Computed values

HSE06 gives ordered NaBeAs0.75P0.25 [I4mm] (remark: doubtful: it includes the strain energy of another functional's geometry) a NaBeP–NaBeAs mixing energy (P4/nmm endmembers as reference) of 1.558 meV atom⁻¹.